{"formula": "diamond(111), with one H on each top C atom", "case": "etch step (*C)3CH + HF(g) → (*C)2CHF + *CH (HF breaking the C-C back bond), 0.88 nm² cell", "xc": "r²SCAN+rVV10", "C-F distance at the transition state (a bond that the reaction forms) [Å]": 1.82, "C-H distance at the transition state (a bond that the reaction forms) [Å]": 1.06, "scissile F–H bond length in the transition structure [Å]": 1.86, "TS bond distance of the C–C bond cleaved in the reaction [Å]": 2.39, "transition-state imaginary frequency ν‡ (lower limit) [cm⁻¹]": 415}